According to r²SCAN, vacancy-assisted diffusion of substitutional O on C sites in 4H-silicon carbide (space group P6_3mc) (path: the lowest for long-range travel within one plane, charge +2) (remark: not checked against measurements) has a migration energy barrier of 4.14 eV. At the HSE level, interstitial Ti (Ti_i) diffusion in silicon-I (path: the lowest for long-range travel, charge +1) shows a migration energy barrier of 1.92 eV. According to PBEsol on r2SCAN geometries, Ni migration by the vacancy mechanism in Ti5Si3 (space group P63/mcm) (on Ti's site, paired with a vacancy of Ti) (remark: not checked against measurements; a lower electronic state may exist; activation energies built on it missed their lab check) has an Em along [001] of 2.49 eV and a maximum saddle-point energy of the dopant-moving jumps, with the lowest dopant–vacancy pair as zero of 1.82 eV. At the r²SCAN level, Au migration by the vacancy mechanism in Ag (space group Fm-3m) (path: the lowest for long-range travel, on Ag's site, paired with a vacancy of Ag) shows a migration energy barrier of 0.72 eV. At the PBEsol on r2SCAN geometries level, interstitial Cu (Cu_i) diffusion in TiC (titanium carbide) (space group Fm-3m) (remark: not checked against measurements) shows a barrier to long-range 3D migration of 2.24 eV, a dissolution energy of Cu at the rate-limiting saddle point (reference: bulk copper) of 7.61 eV, a ΔE (true interstitial − most stable form, on a host atom's site) of 0.59 eV and a migration barrier for purely interstitial diffusion, without occupying a host lattice site of 1.65 eV. At the RPBE on r2SCAN geometries level, vacancy-mediated Ga diffusion in CuAl2 (copper dialuminide) (space group I4/mcm) (on the Al sublattice, in a pair with one Al vacancy) (remark: not checked against measurements; an upper bound; activation energies built on it missed their lab check) shows an activation energy for migration within the (110) plane of 0.60 eV, an Em (3D), upper bound of 0.94 eV and a maximum saddle-point energy of the dopant-moving jumps, with the lowest dopant–vacancy pair as zero of 0.41 eV. At the optB86b-vdW on r2SCAN geometries level, Ti migration by the vacancy mechanism in Re (space group P63/mmc) (on Re's site, paired with a vacancy of Re) (remark: not checked against measurements) shows a barrier to long-range 3D migration of 1.62 eV, a maximum saddle-point energy of the dopant-moving jumps, with the lowest dopant–vacancy pair as zero of 0.30 eV and a vacancy–solute binding energy, positive for attraction of 0.19 eV. According to GGA-PBEsol, substitutional Pd on the Si sublattice paired with a single Si vacancy in Pd2Si (palladium silicide) (space group P-62m) (remark: the same calculation in r2SCAN missed its lab check on diffusion in compounds; may not be converged with the cell's size; the crystal distorts easily, so it may depend on the cell) has a migration barrier along c of 0.28 eV and a Q∥c (formation plus migration), stoichiometric crystal at 300 °C of 3.67 eV. At the PBEsol on r2SCAN geometries level, vacancy-mediated Mn diffusion in TaSi2 (tantalum disilicide) (space group P6_222) (on the Ta sublattice, in a pair with one Ta vacancy) (remark: not checked against measurements; an upper bound; a lower path may be missing; activation energies built on it missed their lab check) shows an Em along [001] of 5.82 eV, an Em (3D), upper bound of 5.96 eV and a maximum saddle-point energy of the dopant-moving jumps, with the lowest dopant–vacancy pair as zero of 3.49 eV. At the GGA-PBEsol level, substitutional Zr on the Si sublattice paired with a single Si vacancy in Zr2Si (dizirconium silicide) (space group I4/mcm) (remark: the same calculation in r2SCAN missed its lab check on diffusion in compounds) shows a migration barrier along c of 2.23 eV, a Q∥c (formation plus migration), stoichiometric crystal at 300 °C of 7.14 eV and a migration barrier along the c axis relative to the lowest metastable state on the path of 1.70 eV. According to HSE, interstitial Pd (Pd_i) diffusion in wurtzite aluminum nitride (path: the lowest for long-range travel within one plane, charge 0) (remark: not checked against measurements) has a migration energy barrier of 1.13 eV, a migration volume (positive if pressure raises the barrier) of 3.1 Å³, a strain derivative of the migration barrier for biaxial strain in the (001) plane (tensile positive) of -22 meV/%, a min. dE_m/dε over orientations (uniaxial stress ∥ [100], tensile ε > 0) of -15 meV/% and a maximum strain derivative of the migration barrier over orientations, uniaxial stress along [100] (tensile strain positive) of -4 meV/%. At the PBEsol on r2SCAN geometries level, vacancy-mediated Mn diffusion in Ta2N (ditantalum nitride) (space group P-31m) (on the Ta sublattice, in a pair with one Ta vacancy) (remark: not checked against measurements; activation energies built on it missed their lab check) shows an activation energy for migration within the (001) plane of 3.06 eV, an Em (3D), upper bound of 3.57 eV and a maximum saddle-point energy of the dopant-moving jumps, with the lowest dopant–vacancy pair as zero of 2.18 eV. At the r²SCAN level, interstitial N (N_i) diffusion in Mo (molybdenum) (space group Im-3m) (path: the lowest for long-range travel) shows a migration energy barrier of 0.77 eV. At the GGA-PBEsol level, the Cu adatom on (001)-oriented C2/m CuAl with a mixed Al/Cu top layer (ideally cleaved surface, lowest-energy termination, cell angle β = 125°) (remark: the same calculation in r2SCAN missed its lab check on pure metals' adatoms) shows an Em (∥ [0-10]) of 0.78 eV, a Q∥ (E_f + Em) for diffusion parallel to [0-10], stoichiometric crystal at 300 °C of 1.66 eV, a diffusion barrier along [0-10] measured from the lowest-energy metastable state on the pathway of 0.54 eV, a diffusion barrier Em perpendicular to [0-10] of 1.25 eV, an activation energy for diffusion perpendicular to [0-10] (formation + migration), stoichiometric crystal at 300 °C of 2.13 eV and a diffusion barrier across [0-10] measured from the lowest-energy metastable state on the pathway of 1.01 eV. At the RPBE level, the Al vacancy on the Al-terminated (101) surface of I4/mmm Al4Ca (unreconstructed, termination with the lowest surface energy) (remark: the same calculation in r2SCAN missed its lab check on pure metals' adatoms; this ideal face wouldn't be stable in equilibrium) shows an Em (∥ [010]) of 0.03 eV, a Q∥ (E_f + Em) for diffusion parallel to [010], stoichiometric crystal at 300 °C of 0.46 eV, a diffusion barrier Em perpendicular to [010] of 0.52 eV and an activation energy for diffusion perpendicular to [010] (formation + migration), stoichiometric crystal at 300 °C of 0.95 eV. At the GGA-PBEsol level, interstitial Na (Na_i) diffusion in zinc-blende Si0.5Ge0.5 (an ordered alloy, path: the lowest for long-range travel, charge +1) (remark: not checked against measurements) shows a migration energy barrier of 1.01 eV, a migration volume (positive if pressure raises the barrier) of 3.8 Å³, a strain derivative of the migration barrier for biaxial strain in the (001) plane (tensile positive) of -24 meV/%, a min. dE_m/dε over orientations (uniaxial stress ∥ [110], tensile ε > 0) of -44 meV/% and a maximum strain derivative of the migration barrier over orientations, uniaxial stress along [110] (tensile strain positive) of 21 meV/%. According to HSE, vacancy-assisted diffusion of substitutional Si on Ga sites in α-gallium nitride (path: the lowest for long-range travel within one plane, charge -2) (remark: not checked against measurements) has a migration energy barrier of 3.64 eV. At the r²SCAN level, vacancy-assisted diffusion of substitutional Ti on Mg sites in periclase (magnesium oxide) (path: the lowest for long-range travel, charge 0) (remark: not checked against measurements) shows a migration energy barrier of 3.13 eV, a migration volume (positive if pressure raises the barrier) of 8.2 Å³, a lowest slope of migration energy vs. tensile biaxial strain in the (001) plane among hop orientations of -163 meV/%, a rate of change of the diffusion barrier with equibiaxial tensile strain in the (001) plane, highest value over orientations of -96 meV/%, a min. dE_m/dε over orientations (uniaxial stress ∥ [110], tensile ε > 0) of -164 meV/% and a maximum strain derivative of the migration barrier over orientations, uniaxial stress along [110] (tensile strain positive) of 9 meV/%. At the r²SCAN level, the Rh adatom on CsCl-structured RhAl(210) with Al termination (unreconstructed, termination with the lowest surface energy) (remark: this method missed its lab check on pure metals' adatoms; uses lower magnetic states in which it wasn't relaxed) shows an Em (∥ [001]) of 1.56 eV and a Q∥ (E_f + Em) for diffusion parallel to [001], stoichiometric crystal at 300 °C of 2.19 eV. According to RPBE, the Co adatom on Si-terminated fluorite CoSi2(311) (unreconstructed, termination with the lowest surface energy) (remark: the same calculation in r2SCAN missed its lab check on pure metals' adatoms; its lowest form is Si vacancy plus Si adatom plus Co adatom; a lower path may exist; this ideal face wouldn't be stable in equilibrium) has a diffusion barrier Em perpendicular to [0-11] of 2.18 eV, an activation energy for diffusion perpendicular to [0-11] (formation + migration), stoichiometric crystal at 300 °C of 2.44 eV and an ETS − E(unreconstructed defect) for migration across [0-11] of 2.01 eV. At the RPBE level, diffusion of the Si vacancy in bulk NiSi2 (remark: the same calculation in r2SCAN missed its lab check) shows an activation energy for migration of 1.20 eV. At the RPBE level, interstitial Au (Au_i) in AlAu (space group P2_1/m) (angle between the a and c axes of 92°) (remark: the same calculation in r2SCAN missed its lab check on diffusion in compounds) shows an Em across (100) of 0.85 eV, an activation energy of diffusion, formation plus migration, across (100), stoichiometric crystal at 300 °C of 2.50 eV, an activation energy for migration along [010] of 0.39 eV, an activation energy for diffusion along b (formation + migration), stoichiometric crystal at 300 °C of 2.03 eV, a b-direction migration barrier Em (reference: lowest metastable intermediate on the path) of 0.31 eV and an Em across (001) of 0.87 eV. At the r²SCAN level, vacancy-mediated Na diffusion in W (tungsten) (space group Im-3m) (on the W sublattice, in a pair with one W vacancy) (remark: not checked against measurements) shows a barrier to long-range 3D migration of 1.85 eV, a maximum saddle-point energy of the dopant-moving jumps, with the lowest dopant–vacancy pair as zero of 0.43 eV and a vacancy–solute binding energy, positive for attraction of 0.31 eV. At the RPBE level, the Al vacancy on Al-terminated D023 Al3Zr(110) (unreconstructed, termination with the lowest surface energy) (remark: the same calculation in r2SCAN missed its lab check on pure metals' adatoms) shows an Em (∥ [-110]) of 1.16 eV, a Q∥ (E_f + Em) for diffusion parallel to [-110], stoichiometric crystal at 300 °C of 1.77 eV, a diffusion barrier Em perpendicular to [-110] of 1.23 eV and an activation energy for diffusion perpendicular to [-110] (formation + migration), stoichiometric crystal at 300 °C of 1.84 eV.